First-principles data

[PBEsol] N monomer on Ag(111) (remark: not checked against measurements): energy change on adsorbing an isolated atom on the surface (negative if bound) = -2.560 eV
[scalar-relativistic PBE0] an isolated pair of neutral Na and Te atoms, lowest electronic state found, spin-unrestricted (remark: unlike r2SCAN's): net number of unpaired spins at a separation of 0.3 Å = 1
[r²SCAN+rVV10] HfO₂, polar orthorhombic phase (Pca21), (001)-oriented film, -2% biaxial strain (remark: not checked against measurements): direction-averaged clamped-strain static permittivity = 19.5, κ along the surface normal of the film (static, fixed strain) = 20.4, average high-frequency dielectric constant ε_∞ = 4.75, static relative permittivity ε_r along the long axis a at constant strain = 17.4, b-axis static k value at fixed strain = 20.7, κ along the polar axis c (static, fixed strain) = 20.4
[rev-vdW-DF2] transition state for N diffusion into Rh(111), nitrogen coverage 1.8 nm⁻², connecting the most favorable sites on the surface and at most 2.15 Å beneath it: height of N relative to the top atomic plane of the clean surface = -0.05 Å, minimum N–Rh interatomic distance = 1.84 Å, Bader charge on N = -0.77 e
[HSE06 ΔSCF on r²SCAN geometries] In-Ga-Zn oxide (amorphous, 4:2:3 metal atomic ratio), O atom (of a hydroxyl; neighbours Zn at 1.97 Å (which has 4 O), In at 2.11 Å (5 O); H at 0.967 Å; 0.97 Å from the defect) at interstitial H (charge +1; as a hydroxyl; nearest metals Zn at 2.5 Å, In at 2.6 Å, Ga at 2.6 Å, In at 3.3 Å and Ga at 3.4 Å) (remark: a learned potential made the glass; includes a lasting rearrangement of the glass; without the cell's charged background, about 0.2 eV higher per unit of positive charge): oxygen 1s core-level binding energy minus its mean value in the film without defects = 1.31 eV
[rev-vdW-DF2] gaseous Cu2(C11H23N2O)2 in the saturated vapor over solid Cu2(C11H23N2O)2 (C11H23N2O has SMILES CC(C)N=C([N-]C(C)C)OC(C)(C)C), molecular crystal, space group Pbca, Z = 4 (remark: this method missed its lab check on differences between like compounds; melting and decomposition are ignored; this method overstates metal-organics' vapor pressures, on average over tenfold; this functional's sublimation energies depend on the pseudopotentials): equilibrium mole fraction at the temperature corresponding to a vapor pressure of 1 mmHg = 1
[LDA] ZrO₂, tetragonal, S.G. P42/nmc, 6.25% of cation sites occupied by Si, in-plane lattice fixed to the polar phase's (001) plane at -1% biaxial strain, most stable orientation of this phase, one Zr₃₀Si₂O₆₄ special quasirandom structure (remark: the same calculation in r2SCAN+rVV10 missed its lab check): direction-averaged clamped-strain static permittivity = 33.1, ε_⊥ at constant strain (4-fold axis in-plane) = 38.8, smallest principal component of the clamped static dielectric tensor = 20.3, middle eigenvalue of the static dielectric tensor at fixed strain = 38.0, highest principal component of the static clamped-strain permittivity = 41.0
[PBE0-D3(BJ)/SMD//B3LYP-D4 with 12 explicit outer waters] the aqueous equilibrium [NbO(OH)3(H2O)2] + H3PO4 ⇌ [NbO(H2PO4)(OH)2(H2O)2] + H2O, ligand, in any protonation state: phosphate (remark: not checked against measurements, and ωB97M-V/SMD's mean absolute error on binding constants is 1.8 log units): decimal logarithm of the equilibrium constant K at 25 °C = 3.3
[HSE06] O at an interstitial site in amorphous In-Ga-Zn oxide (In:Ga:Zn = 1:3:6 at. ratio), at a site where it rests at charge 0 as a peroxide ion, with O bonded to Ga at 1.92 Å, Zn at 2.13 Å, Zn at 2.19 Å, and O bonded to Zn at 2.08 Å, Ga at 2.08 Å, Fermi level at the conduction band minimum, against ½O2 (remark: a learned potential made the glass; not checked against measurements, and a related check on crystals missed; one site in one model): ΔE_f (charge 0) = 1.02 eV
[r²SCAN+rVV10 with HSE06 band edges + a hydrogenic model with r²SCAN's band mass] α-germanium(II) telluride [R3m], Gd-on-Ge substitution, under the most favourable growth conditions for the dopant, Δμ_Gd = -4.21 eV and Δμ_Ge = 0 eV relative to the elemental phases (remark: the guest's 4f shell is frozen; not checked against measurements): defect formation energy at the valence band maximum (q = 0) = 1.58 eV
[ωB97X-D3(BJ)] the gas-phase protolysis ScCl3 + HCOOH → Sc(HCOO)Cl2 + HCl: length of the newly formed Sc–O bond in the first product = 2.09 Å, Mayer's bond order for the new scandium-oxygen bond in the first-listed product = 1.10, Hirshfeld charge q(Sc) in the first product = 0.67 e, new H–Cl bond length in the second product = 1.28 Å, Mayer bond order (MBO) of the newly formed H–Cl bond in the second product = 0.99
[r²SCAN+rVV10] HfO₂, tetragonal, S.G. P42/nmc, 6.25% of cation sites occupied by Ti, in-plane lattice fixed to the polar phase's (111) plane at +3% biaxial strain, most stable orientation of this phase, one Hf₃₀Ti₂O₆₄ special quasirandom structure (remark: not checked against measurements; the tetragonal cell is distorted, and is tetragonal only on average): theoretical band gap (counting any defect levels) = 3.65 eV
[r²SCAN-D4//ωB97X-D3(BJ)] RhHF + F⁻ channel of DEA to gaseous RhHF₂ (remark: not checked against measurements): thermochemical threshold at 0 K = 1.02 eV
[scalar-relativistic MP2] an isolated pair of neutral O and Rb atoms, lowest electronic state found, head-on collision, by centre-of-mass energy (remark: not checked against measurements): apsis of the collision at 1000 eV = 0.424 Å, apsis of the collision at 3000 eV = 0.2747 Å
[ωB97M-V/SMD//B3LYP-D4] first transition state in the aqueous cleavage of the Si-F bond of Si(OSiH3)3-F (a cluster model of fluorinated SiO2) by acid hydrolysis with H3O⁺, 3 further explicit waters, etchant at 1 mol/L, associative path; at this point: Si-O forms: Wiberg bond index of the Si–F bond to the leaving group = 0.56, q_IAO(central Si) = 1.95 e, IAO charge on the leaving F = -0.60 e, bond order (Wiberg) of the nascent Si–O bond = 0.19
[r²SCAN+rVV10//rev-vdW-DF2] N₂H₄ adsorbed on (CH₃)₃CN-precovered Mo(110) with 2.9 (CH₃)₃CN per nm², slab cell with a surface area of 1.75 nm² (remark: the same calculation in rev-vdW-DF2 missed its lab check on clean surfaces): adsorption energy E_ads (negative = bound) = -1.14 eV